Simulation summary

r²SCAN+rVV10 run on RbPb3O3F3 in #146 finished: lowest zone-center optical phonon frequency = 51 cm⁻¹, wavenumber of the highest vibrational mode at the Brillouin zone center with TO–LO splitting = 548 cm⁻¹, average frequency of the IR-active modes = 72 cm⁻¹
r²SCAN+rVV10 run on PbICl3 in #12 finished: lowest zone-center optical phonon frequency = 28 cm⁻¹, wavenumber of the highest vibrational mode at the Brillouin zone center with TO–LO splitting = 280 cm⁻¹
r²SCAN+rVV10 run on Rb2Te9 in C2 finished: lowest zone-center optical phonon frequency = 23 cm⁻¹, wavenumber of the highest vibrational mode at the Brillouin zone center with TO–LO splitting = 156 cm⁻¹
r²SCAN+rVV10 run on palmierite-type strontium phosphate finished: lowest zone-center optical phonon frequency = 69 cm⁻¹, wavenumber of the highest vibrational mode at the Brillouin zone center with TO–LO splitting = 1157 cm⁻¹
r²SCAN+rVV10 run on Be2SbI in #122 finished: lowest zone-center optical phonon frequency = 88 cm⁻¹, wavenumber of the highest vibrational mode at the Brillouin zone center with TO–LO splitting = 590 cm⁻¹
r²SCAN+rVV10 run on Ca2SbI in #166 finished: lowest zone-center optical phonon frequency = 54 cm⁻¹, wavenumber of the highest vibrational mode at the Brillouin zone center with TO–LO splitting = 226 cm⁻¹
r²SCAN+rVV10 run on paratellurite (tellurium dioxide) finished: lowest zone-center optical phonon frequency = 59 cm⁻¹, wavenumber of the highest vibrational mode at the Brillouin zone center with TO–LO splitting = 800 cm⁻¹
r²SCAN+rVV10 run on RbAlF4 (rubidium tetrafluoroaluminate) in #123 finished: lowest zone-center optical phonon frequency = 86 cm⁻¹, wavenumber of the highest vibrational mode at the Brillouin zone center with TO–LO splitting = 779 cm⁻¹
r²SCAN+rVV10 run on SnS (tin monosulfide) in #11 finished: lowest zone-center optical phonon frequency = 50 cm⁻¹, wavenumber of the highest vibrational mode at the Brillouin zone center with TO–LO splitting = 280 cm⁻¹
r²SCAN+rVV10 run on Pd2TeCl2 in #15 finished: lowest zone-center optical phonon frequency = 49 cm⁻¹, wavenumber of the highest vibrational mode at the Brillouin zone center with TO–LO splitting = 325 cm⁻¹
r²SCAN+rVV10 run on Ba2ZnI2Cl4 in Fmm2 finished: lowest zone-center optical phonon frequency = -30 cm⁻¹, wavenumber of the highest vibrational mode at the Brillouin zone center with TO–LO splitting = 376 cm⁻¹
r²SCAN+rVV10 run on Lu2CCl2 in R-3m finished: lowest zone-center optical phonon frequency = 92 cm⁻¹, wavenumber of the highest vibrational mode at the Brillouin zone center with TO–LO splitting = 590 cm⁻¹, average frequency of the IR-active modes = 177 cm⁻¹
r²SCAN+rVV10 run on Zn2PoO3Cl2 in #62 finished: lowest zone-center optical phonon frequency = -32 cm⁻¹, wavenumber of the highest vibrational mode at the Brillouin zone center with TO–LO splitting = 710 cm⁻¹
r²SCAN+rVV10 run on Hg2I3Br in #8 finished: lowest zone-center optical phonon frequency = 12 cm⁻¹, wavenumber of the highest vibrational mode at the Brillouin zone center with TO–LO splitting = 223 cm⁻¹
r²SCAN+rVV10 run on GeSbSe2Br in #160 finished: lowest zone-center optical phonon frequency = 35 cm⁻¹, wavenumber of the highest vibrational mode at the Brillouin zone center with TO–LO splitting = 230 cm⁻¹, average frequency of the IR-active modes = 57 cm⁻¹
r²SCAN+rVV10 run on cubic K2SiF6 in Fm-3m finished: lowest zone-center optical phonon frequency = 85 cm⁻¹, wavenumber of the highest vibrational mode at the Brillouin zone center with TO–LO splitting = 811 cm⁻¹
r²SCAN+rVV10 run on defect chalcopyrite CdIn2Se4 in I-4 finished: lowest zone-center optical phonon frequency = 58 cm⁻¹, wavenumber of the highest vibrational mode at the Brillouin zone center with TO–LO splitting = 232 cm⁻¹
r²SCAN+rVV10 run on B2TeSe4 in #87 finished: lowest zone-center optical phonon frequency = 99 cm⁻¹, wavenumber of the highest vibrational mode at the Brillouin zone center with TO–LO splitting = 713 cm⁻¹
r²SCAN+rVV10 run on wurtzite-stannite Cu2CdSiSe4 finished: lowest zone-center optical phonon frequency = 39 cm⁻¹, wavenumber of the highest vibrational mode at the Brillouin zone center with TO–LO splitting = 429 cm⁻¹
r²SCAN+rVV10 run on CuInGeS4 in #82 finished: lowest zone-center optical phonon frequency = 82 cm⁻¹, wavenumber of the highest vibrational mode at the Brillouin zone center with TO–LO splitting = 401 cm⁻¹
r²SCAN+rVV10 run on NaGeBr3 in #161 finished: lowest zone-center optical phonon frequency = 27 cm⁻¹, wavenumber of the highest vibrational mode at the Brillouin zone center with TO–LO splitting = 219 cm⁻¹, average frequency of the IR-active modes = 125 cm⁻¹
r²SCAN+rVV10 run on TiSn6F16 in #15 finished: lowest zone-center optical phonon frequency = 14 cm⁻¹, wavenumber of the highest vibrational mode at the Brillouin zone center with TO–LO splitting = 615 cm⁻¹, smallest principal static dielectric constant = 16.48
r²SCAN+rVV10 run on BiSbO3 in #11 finished: lowest zone-center optical phonon frequency = -68 cm⁻¹, wavenumber of the highest vibrational mode at the Brillouin zone center with TO–LO splitting = 725 cm⁻¹
r²SCAN+rVV10 run on RbBr2 in #139 finished: lowest zone-center optical phonon frequency = 23 cm⁻¹, wavenumber of the highest vibrational mode at the Brillouin zone center with TO–LO splitting = 223 cm⁻¹